First-principles data

## Ca3PdZn8 in C2/m, monoclinic, (100) face, 4.4 Å film
r2SCAN+D3(BJ)-ATM results
work function: 3.3 eV

## BaGe3Pt in I4mm, tetragonal, (100) face, 6.8 Å film
DFT-PBEsol results
work function: 3.7 eV

## Pd2Ga2Al, (10-10) film, about 11 Å thick (on the ordered crystal's own axes), with Sn for the outermost Ga
DFT-PBEsol results
work function: 4.5 eV

## NiRh5 in P4/mmm, tetragonal, (110) face, 7.5 Å film
DFT-PBEsol results
work function: 5.2 eV

## Mn2S4Ti in C2/m, monoclinic, (010) face, 8.2 Å film
DFT-HSE06 results
remark: doubtful
work function: 5.3 eV

## Sn4Sr3Zn2, (110) surface slab, about 9 Å thick (on the ordered crystal's own axes), with Pb for the outermost Sn
DFT-PBEsol results
work function: 3.2 eV

## AgBaGaGe2 in I-4m2, tetragonal, (100) face, 6.9 Å film
DFT-PBEsol results
work function: 3.7 eV

## C4Ta3Ti in R-3m, rhombohedral, (11-20) face, 6.2 Å film
optPBE-vdW results
work function: 4.4 eV